{"compound": "Si(100)-2×1 surface saturated with H–Si–Si–OH dimers, all oriented the same way within a row", "system": "S atom (in O2S; bonded to 2 O) of reacted SO2 (inserted into a surface Si-Si bond), 0.85 nm⁻² coverage", "method": "r2SCAN+rVV10", "remark": "the surface is metastable, as it has a lower form; other products may be lower", "S-O bond length (min) [Å]": 1.62, "max. S-O bond distance [Å]": 1.64, "height above the topmost non-hydrogen atom of the adsorbate-free surface [Å]": 0.3}